[r²SCAN+rVV10] C16H12Ag2N8 (P-1), neutral N vacancy, site 2i at 0.29 0.54 0.6, N-rich: unrelaxed defect formation energy = 5.62 eV, change in total magnetization = 1 μB
[r2SCAN] hexagonal ZrPtGa (P-62c), neutral vacant Zr site, zirconium-rich environment: unrelaxed defect formation energy = 4.06 eV, change in total magnetization = 0.0 μB
[r2SCAN] V3B2 (P4/mbm), neutral B vacancy, B-rich: unrelaxed defect formation energy = 3.71 eV, change in total magnetization = 0.0 μB
[r2SCAN] orthorhombic Mn2Co3Al (Cmmm), neutral vacant Al site, aluminum-rich environment (remark: ends as Co on Al's site beside a vacancy of Co): unrelaxed defect formation energy = 4.86 eV, change in total magnetization = 7 μB